Computed values

crystal, symmetry, method, remark, result
YPdSi3, I4mm, r2SCAN meta-GGA, -, states at the Fermi level per eV per atom of its element (Y 4d) 0.32; states at the Fermi level per eV per atom of its element (Pd 4d) 0.13; states at the Fermi level per eV per atom of its element (Si 3p) 0.23
GaHfMg, "P63/mmc, #194", r2SCAN meta-GGA, -, states at Fermi level with spin-orbit coupling 0.29 per eV per atom
AgGa3, Pm-3m, r2SCAN meta-GGA, -, energy of formation 0.14 eV/atom
Ba2Mg2Pd, "C2/c, #15", r2SCAN meta-GGA, -, field gradient Vzz (Ba) -5.28 ×10²¹ V/m²; field gradient's asymmetry (Ba) 0.99; quadrupole coupling size (Ba) 30.1 MHz; highest NQR line (Ba) 17.4 MHz; field gradient Vzz (Mg) 1.09 ×10²¹ V/m²; field gradient's asymmetry (Mg) 0.67
Ba2CaMg9, "R-3m, #166", r2SCAN meta-GGA, -, elastic constant (C11) 40.7 GPa; elastic constant (C12) 18.8 GPa; elastic constant (C13) 17.6 GPa; elastic constant (C33) 50.7 GPa; elastic constant (C44) 11.5 GPa; elastic constant (C14) -1.0 GPa
FNpO4P, "Pnma, #62", r2SCAN+U, -, energy above hull 0.0 meV/atom; density 6.10 g/cm³
SbSnSr, "P4/nmm, #129", r2SCAN+rVV10, -, nearest neighbours (Sn–Sb) 2.75 Å; nearest neighbours (Sr–Sb) 3.28 Å
Ag4Ga2Y3, "C2/m, #12", r2SCAN meta-GGA, -, colour CIELAB (L*) 80; colour CIELAB (a*) -2; colour CIELAB (b*) 20; colour CIELAB (C*) 21
Rb2Mg5Pb3, I4/mmm, r2SCAN meta-GGA, -, field gradient Vzz (Rb) 0.53 ×10²¹ V/m²; field gradient's asymmetry (Rb) 0.00; quadrupole coupling size (Rb) 1.70 MHz; highest NQR line (Rb) 0.850 MHz
C9H20Br5N, "I-4, #82", r2SCAN+rVV10, -, electron density of states mass 0.93 m_e; effective density of conduction states at 300 K 2.3e+19 per cm³; distance to the next conduction band 2.24 eV; hole mass 3.0 m_e; hole density of states mass 7.5 m_e; effective density of valence states at 300 K 5.1e+20 per cm³
B4Ir3La2Rh3, "P2/m, #10", r2SCAN meta-GGA, -, absorption of a small sphere in water (400 to 700 nm) 14 μm²/μm³; absorption of a small sphere in water (700 to 1350 nm) 4.6 μm²/μm³
Ga3PSe3, "Pmn21, #31", HSE06 hybrid DFT, -, computed least direct gap 1.66 eV; computed band gap with spin-orbit coupling 1.66 eV
GeS5Sr2Y, "Cmc21, #36", r2SCAN meta-GGA, -, energy of formation -1.85 eV/atom
CaIn3Y2, "P4/mmm, #123", r2SCAN meta-GGA, "metallic, and in good metals electrons carry most of the heat", bulk over shear modulus 1.99; longitudinal sound speed 3.89 km/s; transverse sound speed 2.14 km/s; mean sound speed 2.38 km/s; Debye temperature 237 K; minimum lattice thermal conductivity 0.51 W/(m K)
C5Zr6, "C2/c, #15", r2SCAN meta-GGA, -, interband ε2 (3 eV) 11; interband ε2 (5 eV) 9.5
NH4Au(SCN)2, "C2/c, #15", r2SCAN+rVV10, -, "electrons per atom (filled shells, H 1s) 0.5; band centre from the valence band top (filled shells, H 1s) -8.92 eV; electrons per atom (filled shells, S 3p) 4.2; band centre from the valence band top (filled shells, S 3p) -3.65 eV"